PET-OMAD-S (machine-learned potential) gives TaNb2Si5Ge (P1) a transverse speed of sound in a polycrystal of 4.033 km/s and an elastic Debye temperature of 542.7 K.

r²SCAN+D3(BJ) gives AlSeAt (C2/m) a lattice constant a of 15.01 Å, a lattice constant b of 3.961 Å and a lattice constant c of 7.194 Å.

DFT-r2SCAN predicts that a substitutional gallium impurity at the zinc site (Ga_Zn) (6-fold site) in TaZn2 (P63/mmc) (dopant: Ga, 4.17%) (remark: doubtful: the average over energy may be far from the value at the Fermi level itself, and can even change the other way) has a density of states within about 0.4 eV of the Fermi level of 0.458 states/eV per atom.

DFT-PBEsol predicts that a neutral Sc-on-Hf antisite (next to 3 Hf, 1 Sc and 12 Zn) in ScHf3Zn8 (P3m1) (36-atom cell, from the pure elements) has a formation energy of -0.35 eV.

DFT-r2SCAN predicts that Pd substituting for Si in Hf3Si2 (P4/mbm) (1 in 12) has a substitution energy of 1.29 eV.

DFT-HSE06 predicts that a neutral tin monovacancy (V_Sn) (site 2 of 3) in Sn3GeO5 (P21) (36 atoms/cell) has a calculated widest gap near the Fermi level of 2.195 eV and a calculated gap between filled and empty levels of 2.195 eV.

DFT-r2SCAN gives Sc7Sn2Te2 (Imm2) a density of 5.027 g/cm³, a mean distance to the nearest neighbour of 2.911 Å, a lattice constant a of 4.203 Å, a lattice constant b of 14.02 Å, a lattice constant c of 9.053 Å and a mean distance from Sn to its 9 nearest neighbours of 3.007 Å.

DFT-r2SCAN gives a substitutional vanadium impurity at the silicon site in pyrite-type SiN2 (on 1 of 16 sublattice sites) (remark: doubtful: the run may have ended in a false, metastable or unconverged electronic or spin state) a calculated gap between filled and empty levels of 0.000 eV.